Crystal, Space group, Theory, Result
Ba3Ag3Al8, Immm, r²SCAN, worst-axis ρ0λ 33.7 ×10⁻¹⁶ Ω m²
BaAu2Si2, P4/nmm, r²SCAN, worst-axis ρ0λ 28.8 ×10⁻¹⁶ Ω m²
Zr2CuAl4, "Cmcm, No. 63", r²SCAN, worst-axis ρ0λ 24.6 ×10⁻¹⁶ Ω m²
Ba2Pt, "R-3m, No. 166", r2SCAN+rVV10, worst-axis ρ0λ 41.1 ×10⁻¹⁶ Ω m²
Ca2ScHfAs4, "P2/m, No. 10", r²SCAN, worst-axis ρ0λ 54.5 ×10⁻¹⁶ Ω m²
Sn5SbSe4, "I4/m, No. 87", r2SCAN+rVV10, worst-axis ρ0λ 33.3 ×10⁻¹⁶ Ω m²
ZrPd5Pt2, "Pbam, No. 55", r²SCAN, worst-axis ρ0λ 17.9 ×10⁻¹⁶ Ω m²
UCo2Ge2, "C2/m, No. 12", r²SCAN, worst-axis ρ0λ 41.1 ×10⁻¹⁶ Ω m²
MgPdZnGa2, P21/m, r²SCAN, worst-axis ρ0λ 35.9 ×10⁻¹⁶ Ω m²
Ti2PdCu3, "C2/c, No. 15", r²SCAN, worst-axis ρ0λ 13.3 ×10⁻¹⁶ Ω m²
Y6AgTe3Se2, "C2/m, No. 12", r2SCAN+rVV10, worst-axis ρ0λ 36.5 ×10⁻¹⁶ Ω m²
CaRhSi3, I4mm, r²SCAN, worst-axis ρ0λ 17.1 ×10⁻¹⁶ Ω m²
Pt2Ge3, "P2_1/m, No. 11", r²SCAN, worst-axis ρ0λ 29.4 ×10⁻¹⁶ Ω m²
La3PtBi, Pnma, r2SCAN+rVV10, worst-axis ρ0λ 76.4 ×10⁻¹⁶ Ω m²
Y5Ni2Al, "I4/mcm, No. 140", r²SCAN, worst-axis ρ0λ 26.8 ×10⁻¹⁶ Ω m²; current spin polarisation P -9 %
Y2Ti4Zn3N3, "C2/c, No. 15", r²SCAN, worst-axis ρ0λ 56.9 ×10⁻¹⁶ Ω m²
PtAuZn6, "C2/m, No. 12", r²SCAN, worst-axis ρ0λ 12.2 ×10⁻¹⁶ Ω m²
YNi2Ga, "Pmma, No. 51", r²SCAN, worst-axis ρ0λ 18.1 ×10⁻¹⁶ Ω m²
VMnB4, "I-4m2, No. 119", r²SCAN, worst-axis ρ0λ 28.4 ×10⁻¹⁶ Ω m²
Ni2BiS, I-42d, r²SCAN, worst-axis ρ0λ 30.3 ×10⁻¹⁶ Ω m²
MnCo3Pt12, "P4/mmm, No. 123", r²SCAN, worst-axis ρ0λ 9.50 ×10⁻¹⁶ Ω m²; current spin polarisation P 22 %
SrNiPdSi2, "I-4m2, No. 119", r²SCAN, worst-axis ρ0λ 12.3 ×10⁻¹⁶ Ω m²
WNi2Rh6, "C2/m, No. 12", r²SCAN, worst-axis ρ0λ 10.4 ×10⁻¹⁶ Ω m²; current spin polarisation P -6 %
Ag3In2Ga, Cmcm, r²SCAN, worst-axis ρ0λ 11.6 ×10⁻¹⁶ Ω m²
Y3Pd3Al, "Cmcm, No. 63", r²SCAN, worst-axis ρ0λ 51.4 ×10⁻¹⁶ Ω m²
Au3ZnSb2, I4/mmm, r²SCAN, worst-axis ρ0λ 9.48 ×10⁻¹⁶ Ω m²
Nb6CS2, "P2_1/c, No. 14", r²SCAN, worst-axis ρ0λ 28.9 ×10⁻¹⁶ Ω m²
YAu3, Pmmn, r²SCAN, worst-axis ρ0λ 21.1 ×10⁻¹⁶ Ω m²
W3Al, "Cmcm, No. 63", r²SCAN, worst-axis ρ0λ 42.8 ×10⁻¹⁶ Ω m²
Y3Zn4Ga4, "Immm, No. 71", r²SCAN, worst-axis ρ0λ 43.3 ×10⁻¹⁶ Ω m²
Mg2In6Bi, "C2/m, No. 12", r²SCAN, worst-axis ρ0λ 15.2 ×10⁻¹⁶ Ω m²
Sc4CoAu3, "P4/mmm, No. 123", r²SCAN, worst-axis ρ0λ 20.0 ×10⁻¹⁶ Ω m²; current spin polarisation P 24 %